gaseous Zr(CF3)Cl3⁻, doublet, anion of: trichloro(trifluoromethyl)zirconium by ωB97X-D3(BJ) -> maximum Cl-Zr-Cl angle 130 °